First-principles data

alpha-Al2O3 (R-3c, #167), C–C defect pair (CO–CAl), charge -3, atom: Al with 6 O at 1.83 to 2.29 Å and 1 C at 2.06 Å, 2.1 Å from the defect
functional: r2SCAN ΔSCF
remark: such values missed their lab check, which had only other elements
ΔEB(Al 2p) relative to the perfect crystal: -0.92 eV
initial-state Al 2p binding-energy shift with respect to the pristine crystal: -0.76 eV
final-state relaxation contribution to the Al 2p BE shift from the perfect-lattice value: -0.16 eV

amorphous ternary oxide containing indium and gallium in a mole ratio of 1 to 1, O atom (neighbours Ga at 1.92 Å (which has 4 O), In at 2.12 Å (5 O), In at 2.15 Å (5 O); 2.53 Å from the defect) at an O vacancy (charge 0; the missing O was bonded to 3 Ga; nearest metals Ga at 1.5 Å, Ga at 1.7 Å, Ga at 2.5 Å, In at 3.0 Å and Ga at 3.3 Å), spectral broadening 1 eV, measured ZnO peak used as the energy calibration standard
functional: r2SCAN with a full core hole
remark: not checked against measurements; a learned potential made the glass
maximum cross-section σ_max of the 1st of 4 O K-edge absorption peaks: 1.01 Mb
O K-edge absorption cross section at the 2nd of 4 peaks: 0.54 Mb
absolute height of the 3rd of 4 oxygen K-edge absorption peaks: 0.73 Mb
O K-edge absorption cross section at the 4th of 4 peaks: 0.63 Mb

2-atom Cu nanocluster on the CH3-capped Si(111) surface, one CH3 per top Si atom, lowest-energy structure found, unreacted with the surface
functional: DFT (PBEsol)
remark: the same calculation in r2SCAN+rVV10 missed its lab check; may include a change of the surface itself
formation energy per atom with respect to bulk metal: 2.50 eV
Eb = (E_slab + n E_atom − E_cluster/slab)/n: 1.57 eV

clean (0001) surface of ruthenium, reaction Hacac → C5H7O2* + H* (by C-H scission; Hacac = acetylacetone (enol)), at a gas pressure of 10 Pa, in a 1.01 nm² simulation cell
functional: transition-state theory on rev-vdW-DF2//r2SCAN+rVV10
remark: this method missed its lab check on sticking probabilities
log10(net TOF / s⁻¹) at 150 °C, without competing reactions: 4.4
log10(net TOF / s⁻¹) at 250 °C, without competing reactions: 4.4
log10(net TOF / s⁻¹) at 350 °C, without competing reactions: 4.3
log10(net TOF / s⁻¹) at 450 °C, without competing reactions: 4.3

gaseous GaMe(OtBu), name: (tert-butoxo)(methyl)gallium
functional: ωB97M-V//ωB97X-D3(BJ)
proportion of Ga 4s character in the vertically ionised molecular orbital: 30 %
proportion of Ga 4p character in the vertically ionised molecular orbital: 27 %
proportion of C 2p character in the vertically ionised molecular orbital: 18 %
proportion of O 2p character in the vertically ionised molecular orbital: 12 %
portion of the vertically ionised orbital falling outside the shells occupied in the free atoms: 7 %
root-mean-square orbital radius r_rms of the electron removed by vertical ionization: 1.9 Å

beta-Si3N4, P–O defect pair (PSi–ON), ground-state structure at each charge state q
functional: r2SCAN meta-GGA
remark: the pair may not be bound; not checked against measurements
(2+/0) CTL above the VBM: 1.15 eV
pressure derivative of the (+2/0) level position above the valence-band maximum: 10 meV/GPa
pressure coefficient of the (+2/0) transition level relative to the conduction band, as depth below the CBM: 5 meV/GPa

a-SiO2 with an OH site density of 4.1 sites/nm², reaction O-[C5H13O2Si]* + HfCp(NMe2)3 → O-Hf(C5H5)(NMe2)2* + [C5H13O2Si]NMe2 (HfCp(NMe2)3 = (cyclopentadienyl)tris(dimethylamido)hafnium) at a full inhibitor layer of trimethoxy(propyl)silane (bound by Si(nPr)(OMe)3 + H* → SiC5H13O2* + CH4O; 2.8 per nm²), at a gas pressure of 10 Pa, in a 1.45 nm² simulation cell
functional: transition-state theory on r2SCAN+rVV10
remark: not checked against measurements; from a constrained structure, not a true saddle; one patch of a glass that a learned potential made; the slab has a lower form; with estimated vibrations
log10 A (s⁻¹), reaction from the adsorbed state, 250 °C: 10.2
log10 of the forward rate constant from the adsorbed state (s⁻¹) at 250 °C: -30.9

the aqueous reaction H3PO4 + Ge(OH)4 → H2O + P(O)(OH)2(OGe(OH)3), undissociated molecules at 1 mol/L in pure water, no explicit solvent
functional: DLPNO-CCSD(T)/CBS//B3LYP-D4 plus ωB97M-V/SMD solvation
remark: checked against only a few measurements
ΔG_rxn at 25 °C: 6.2 kJ mol⁻¹

the gas-phase dissociation Mo(NtBu)2Cl2 → Mo(NtBu)Cl2 + NtBu
functional: ωB97M-V//ωB97X-D3(BJ)
remark: not checked against measurements; the double hybrid and the other functionals disagree
BDE(0 K): 4.18 eV

isolated neutral Ni–Sb atom pair, lowest electronic state found, positive when Sb carries the partial positive charge
functional: scalar-relativistic r2SCAN
net electric dipole at a pair distance of 2.2 Å: -2.12 D

am-InGaZnO4, O atom (bonded to 1 In and 3 Zn; 3.55 Å from the defect) at an O vacancy (charge 0; the missing O was bonded to 1 In, 1 Ga and 1 Zn; nearest metals In at 1.6 Å, Ga at 1.7 Å, Zn at 2.2 Å, Zn at 3.0 Å and Ga at 3.6 Å)
functional: HSE06 on r2SCAN geometries
remark: such values missed their lab check; a learned potential made the glass; the sign means little, as η is near 1
¹⁷O NMR quadrupolar coupling parameter C_Q: -1.14 MHz

alpha-Ti, migration of the Au_Ti–V_Ti pair, path: the lowest for long-range travel within one plane
functional: RPBE
remark: a rival form or path lies close; the same calculation in PBEsol missed its lab check
ΔVm (> 0 if the migration barrier rises under compression): 1.9 Å^3
rate of change of the diffusion barrier with equibiaxial tensile strain in the (001) plane: -49 meV/%
min. dE_m/dε over orientations (uniaxial stress ∥ [100], tensile ε > 0): -50 meV/%
max. dE_m/dε over orientations (uniaxial stress ∥ [100], tensile ε > 0): 55 meV/%

conversion of adsorbed CH3CCH and adsorbed oxygen into adsorbed CH3CC and adsorbed OH on Mo(321)
functional: r2SCAN+rVV10//rev-vdW-DF2
remark: the same calculation in rev-vdW-DF2 missed its lab check
activation energy relative to the separately adsorbed reactants: 1.57 eV

AlMe2(OiPr) adsorbed on bare Rh(111), undissociated, 1.01 molecules/nm²
functional: r2SCAN+rVV10
remark: partly dissociated, with a bond stretched by over 18%; at best metastable, as a reacted form is lower in r2SCAN+rVV10
min. d(Al–Rh), adsorbate Al to surface Rh: 2.50 Å
min. d(C–Rh), adsorbate C to surface Rh: 2.14 Å
min. d(O–Rh), adsorbate O to surface Rh: 2.12 Å
largest adsorption-induced change in Al-C bond length: 0.377 Å
largest adsorption-induced change in Al-O bond length: 0.082 Å
largest adsorption-induced change in C-O bond length: 0.014 Å

gaseous SiH3(NiPr2), name: (diisopropylamino)silane (DIPAS)
functional: ωB97M-V without VV10//ωB97X-D3(BJ)
remark: not checked against measurements
orientationally averaged static electronic polarizability: 16.4 Å^3

SiHF-Si + F⁻ reaction in water (Si–Si cleavage, (100)-like edge of the H-capped Si10 cage), 3 additional explicit water molecules, 1 M etchant, associative mechanism
functional: PBE0-D3(BJ)/SMD//B3LYP-D4
remark: this method missed its lab check; no saddle was found, so a constrained structure stands in for it
ΔG(TS2, Si–Si cleavage) vs. separated reactants at 25 °C: 57.2 kJ mol⁻¹

gaseous ZnH(NEt2)
functional: PBE0-D3(BJ)
dipole moment: 0.70 D
HOMO level: -5.70 eV
theoretical E_LUMO − E_HOMO: 5.45 eV
zero-point vibrational energy (ZPVE): 379.2 kJ mol⁻¹
S⦵(298 K): 377 J/(mol K)
harmonic IR peak position of the most intense band: 2947 cm⁻¹

cubic (zinc blende) Al0.67Sc0.33N with 4.17% cation substitution by Be and 4.17% anion substitution by O, fully relaxed Al30Sc16Be2N46O2 supercell, one special quasi-random structure
functional: r2SCAN+rVV10
effective coordination number around Al: 4.0
mean bond distance of Al to its bonded neighbours: 1.906 Å
effective coordination number around Sc: 4.0
mean bond distance of Sc to its bonded neighbours: 2.069 Å
effective coordination number around Be: 3.0
mean bond distance of Be to its bonded neighbours: 1.734 Å

amorphous 1:1:2 indium-gallium-zinc oxide, O atom (neighbours Ga at 1.82 Å (which has 4 O), Zn at 1.89 Å (4 O), Zn at 1.92 Å (3 O); 2.69 Å from the defect) at interstitial H (charge 0; as H on metal; nearest metals Zn at 1.6 Å, Zn at 2.1 Å, Zn at 2.8 Å, Zn at 3.2 Å and In at 3.3 Å)
functional: LAK on r2SCAN geometries
remark: a learned potential made the glass; the structure isn't a minimum in HSE06; this form is never the stable one in HSE06
l = 0 component of the spin population in the atom's PAW augmentation sphere: 0.005 electrons
p-electron spin moment of the atom within its PAW sphere: 0.070 electrons

monoclinic HfO2 (P21/c), Re on Hf's site, net spin 1 μB at charge -2 and 0 μB at charge -3, in a metastable form at charge -2
functional: HSE06 hybrid DFT
remark: one charge is never the lowest (negative U); such energies were too low in their lab check
vertical electron photoionization energy of the defect in charge state -3: 1.74 eV

clean (100) surface of TiN, reaction MoCl5 → MoCl4* + Cl* at a full inhibitor layer of thiophene (bound by thiophene → C4H3S* + ½ H2; 3.9 per nm²), less one molecule per cell,, at a gas pressure of 10 Pa, in a 1.78 nm² simulation cell
functional: transition-state theory on rev-vdW-DF2//r2SCAN+rVV10
remark: not checked against measurements; its electronic state is in doubt; with estimated vibrations
log10 of the forward rate per site in s⁻¹ at 400 °C, ignoring the reverse reaction: 4.1

O interstitial in amorphous In-Ga-Zn-O (In:Ga:Zn = 3:1:2), site with a peroxide configuration at q = 0, one O bonded to two In (2.15, 2.17 Å), the other to Zn (2.00 Å) and In (2.26 Å), EF at the CBM, referenced to ½O2
functional: DD-PBE0
remark: a learned potential made the glass; not checked against measurements, and a related check on crystals missed; a single hole may be bound too weakly; one site in one model
ΔEf (charge -1): 0.26 eV

coplanar W_Se–V_Se defect pair in 2D 2H-WSe2 (free-standing monolayer)
functional: dielectric-dependent range-separated hybrid r2SCAN
remark: such values missed their lab check
(0/1−) CTL above the VBM: 1.84 eV
(0/1−) CTL below the CBM: 0.73 eV
absolute (0/-1) transition level (vacuum level = 0): -3.92 eV

gas-phase reaction Zr(N(CH3)2)4 + SiH(NH2)3 → ZrH(N(CH3)2)3 + Si(NH2)3(N(CH3)2), second reactant: a molecular model of a hydride on nitride; surface modeled: silicon nitride
functional: ωB97X-D3(BJ)
molar reaction entropy ΔrS at T = 298 K and p = 1 bar: -17.5 J/(mol K)
zero-point vibrational energy contribution to the heat of reaction: 2.3 kJ mol⁻¹